Computed values

[r²SCAN] Cr3RhN (Pm-3m): ΔE_f = -0.34 eV atom⁻¹
[GGA-PBE] LaCoNi3B4 (Pc, #7), spin-unpolarized: ΔE_f = -0.39 eV atom⁻¹
[r2SCAN+rVV10] Ba2CaBr6 (I4/m, #87): ΔE_f = -2.37 eV atom⁻¹
[vdW-DF-cx] CuI (C2/m, #12): ΔE_f = -0.05 eV atom⁻¹; vs measured: CuI (marshite, F-43m): formation enthalpy = -67.8 kJ/mol (298 K)
[r²SCAN] NaMnAs (P4/nmm, #129): ΔE_f = -0.68 eV atom⁻¹
[HSE] Y2Se3 (C2/m): ΔE_f = -2.15 eV atom⁻¹
[GGA-PBE] gamma-Li2BeSiO4: ΔE_f = -2.61 eV atom⁻¹
[r2SCAN+U+rVV10] Na3TiCl6 (P21/c): ΔE_f = -2.01 eV atom⁻¹
[r²SCAN] NiRh (I41/amd): ΔE_f = 0.03 eV atom⁻¹
[r2SCAN+U] Sr3NiTaO7 (Cmcm): ΔE_f = -2.86 eV atom⁻¹
[r²SCAN] CsAuO2 (Cmcm, #63): ΔE_f = -0.87 eV atom⁻¹
[r2SCAN+rVV10] CuAsSe2 (Cm): ΔE_f = -0.10 eV atom⁻¹; vs measured: CuAsSe2 (phase not stated): formation enthalpy = -73.8 kJ/mol (298 K, EMF)